r2SCAN+rVV10 run on (101) surface of α-cristobalite SiO2 with 4.9 Q³ silanols per nm², reaction Zn-O-H* + Sn(NMe2)4 → Zn-O-Sn(NMe2)3* + HNMe2 (next cycle's ligand exchange; following O-H* + ZnMe2 → O-ZnMe* + CH4 and then O-ZnMe* + H2O → O-Zn(OH)* + CH4; the grafted Zn is bonded to one O and one OH of the surface), cell area 1.63 nm² (remark: not checked against measurements) finished: adsorption energy before reaction (negative if bound) = -1.91 eV, reaction energy (from the separated reactants to the separated products) = -1.15 eV, reaction energy (from the separated reactants to the separated products, at the best site found) = -1.21 eV, reaction energy (from the separated reactants to the adsorbed products, before desorption) = -2.01 eV, desorption energy of the gaseous product = 0.86 eV